Computed values

| Compound | Space group | Method | Result |
|---|---|---|---|
| CrAlO3 | R3c | r2SCAN, without spin-orbit coupling, over all directions | electron band mass 2.98 m₀ |
| YPd | Pnma | r2SCAN | bulk elastic modulus 89 GPa |
| AlTaFe2 | I4/mmm | r2SCAN | bulk elastic modulus 238 GPa |
| Ba4P2S | I-42d | r2SCAN | shear modulus μ 20 GPa; Young's modulus 49 GPa |